Formula  Case  Method  Remark  Result
SiBrN(CH₃)₂_ads → SiN(CH₃)₂_ads + Br_ads on silicon-terminated TiSi₂(111) with the C54 structure  -  harmonic transition-state theory on r²SCAN+rVV10//rev-vdW-DF2  the same calculation in rev-vdW-DF2 missed its lab check on barriers  log10 k_f(200 °C) in s⁻¹ 7.8; log10 k_f(300 °C) in s⁻¹ 8.9; log10 k_f(400 °C) in s⁻¹ 9.6; log₁₀(k_−1/s⁻¹), reverse step, per site with θ = 1 for each reacting adsorbate, T = 300 °C 10.1
aqueous cleavage of the Al-O bond of [AlF2(H2O)3-OH2]⁺ by water  neat H₂O, water-exchange pathway, 3 added explicit H₂O  LC-ωPBE-D3(BJ)/SMD//B3LYP-D4  this method missed its lab check; the change with temperature is unreliable; ωB97M-V's barriers on metals are below measured ones  log10(k_Eyring/s⁻¹) per bond at 80 °C in pure water 7.1; log10(k_Eyring/s⁻¹) per bond at 160 °C in pure water 6.5
Al(CH₃)I₂(ads) → Al(CH₃)I(ads) + I(ads) on the Mo(110) surface  -  RPBE//rev-vdW-DF2  this method puts whole depositions too far uphill; a bond is so stretched that an adsorbate may be little more than its pieces; a pose with a barely broken bond is lower; an adsorbate has partly split  ΔE_rxn (species adsorbed separately) -0.25 eV
a single Mo adatom on two layers of pseudomorphic Au on Ru(0001)  -  r²SCAN+rVV10  the added element's arrangement is assumed  minimum adatom–Au distance in the ground-state adsorption geometry 2.59 Å; vertical adatom height in the most favourable adsorption site, referenced to the clean surface's outermost atom 1.97 Å; Bader charge at the most stable site 0.85 e; magnitude of the adatom's Hirshfeld magnetic moment (spin only) at the lowest-energy site 3.71 μ_B